Calculated properties

| compound | space group | system | theory | remark | result |
|---|---|---|---|---|---|
| K₅Mn₃O₆ | #122 | - | r2SCAN | - | highest spin magnetic moment among all atomic sites 4.280 Bohr magnetons |
| NaTlH₄N₂ | #6 | under 3 GPa | HSE06@PBE | - | computed band gap E_g 1.80 eV |
| AlB₅N₆ | #155 | biaxially strained by -1% in the (0001) plane | LDA | doubtful | conduction-band effective mass 1.01 m0 |
| trigonal tellurium | - | biaxially strained by -1.5% in the (10-10) plane | LDA | - | total energy per atom referenced to zero strain 3.476 meV atom⁻¹; ⟨σ_∥⟩ (tension positive) -1.185 GPa |
| Al₆Sb₅As | #6 | uniaxially strained by -3% along [100] | LDA | - | conduction-band effective mass 0.16 m0 |
| InGaAl₂O₆ | #8 | uniaxially strained by +1% along [001] | HSE06@PBE | - | computed minimum direct band gap 4.514 eV |
| WSSe | #164 | uniaxially strained by -1.2% along [1-100] | PBE+D3(BJ) | - | total energy per atom referenced to zero strain 1.959 meV atom⁻¹; σ_uniaxial (tensile > 0) -2.699 GPa |
| Cs2PdF6 | Fm-3m | +1% uniaxial strain along [111] | WC | - | hole effective mass m_h* harmonically averaged over directions 4.222 m0; total energy per atom referenced to zero strain 0.152 meV atom⁻¹; σ_uniaxial (tensile > 0) 0.228 GPa |
| Zn₃SSeTe | #156 | - | PBEsol | - | ΔH_f -0.34 eV per atom |
| CaGa₂P₂ | #194 | biaxially strained by +2.4% in the (0001) plane | PW91 | doubtful: the gap is so narrow that the bands may be crossed or inverted | computed band gap E_g 0.09 eV |
| Ru₄GeSi₃ | #146 | - | SevenNet-0 (machine-learned potential) | - | elastic stiffness coefficient c44 33.48 GPa |
| Ga₅InN₆ | #123 | - | PBEsol | - | volume per atom 10.0 Å³/atom |